First-principles data

AlTiSiN in P6$_3$mc / r2SCAN-L / electronic DOS in a window of about ±0.2 eV centered on the Fermi energy 0.598 states/eV per atom
BaPtGe$_3$ in I4mm, (100) slab, 9.1 Å thin film / r²SCAN (remark: doubtful) / electronic DOS in a window of about ±0.2 eV centered on the Fermi energy 0.378 states/eV per atom
TiNb2Mo in Fm-3m / r2SCAN+SOC / electronic DOS in a window of about ±0.2 eV centered on the Fermi energy 1.456 states/eV per atom / ⟨v$_F$⟩ 4.502 10⁵ m/s
Ti2V3C4 in C2/m, (001) surface, 19.0 Å film / HSE / electronic DOS in a window of about ±0.2 eV centered on the Fermi energy 0.387 states/eV per atom
Y$_5$CuTe$_4$ in I4/m / r²SCAN / electronic DOS in a window of about ±0.2 eV centered on the Fermi energy 0.374 states/eV per atom
Ca$_3$Y in P4/nmm / WC / electronic DOS in a window of about ±0.2 eV centered on the Fermi energy 1.360 states/eV per atom
CoPdNi in C2/m / GGA-PBEsol / electronic DOS in a window of about ±0.2 eV centered on the Fermi energy 0.938 states/eV per atom / spin polarization around the Fermi energy -69.61 % / maximum atom-resolved spin moment 1.887 μ_B
MgSc$_2$Sn$_2$ in P4/mbm, (100) slab, 11.1 Å thin film / r2SCAN+rVV10 / electronic DOS in a window of about ±0.2 eV centered on the Fermi energy 0.570 states/eV per atom